PBEsol predicts that MgMnTe2 (P3m1, #156) has a lattice parameter a of 4.504 Å, a length of lattice vector c of 21.84 Å, a D_calc of 4.342 g/cm^3 and a nearest-neighbor distance averaged over all atoms of 2.729 Å. PBE+D3(BJ) predicts that AsGePPb (R3m, #160) has a lattice parameter a of 3.927 Å, a length of lattice vector c of 25.85 Å, a D_calc of 5.567 g/cm^3, a nearest-neighbor distance averaged over all atoms of 2.442 Å, a minimum first-shell coordination distance d_min of As of 2.516 Å and a d_max from As to its first coordination shell of 2.516 Å. PBEsol predicts that Br3Cl3Cs2GeSn (Pmmm, #47) (ε_biax = -1.5% in the (001) plane) has a lattice parameter a of 5.395 Å, a lattice parameter b of 5.549 Å, a length of lattice vector c of 10.75 Å, a D_calc of 4.145 g/cm^3, a nearest-neighbor distance averaged over all atoms of 2.901 Å and a minimum first-shell coordination distance d_min of Cl of 2.601 Å. LDA gives AgInTi2 (P4mm, #99) a lattice parameter a of 3.283 Å, a length of lattice vector c of 6.321 Å, a D_calc of 7.760 g/cm^3, a nearest-neighbor distance averaged over all atoms of 2.776 Å, a minimum first-shell coordination distance d_min of Ti of 2.722 Å and a d_max from Ti to its first coordination shell of 3.317 Å.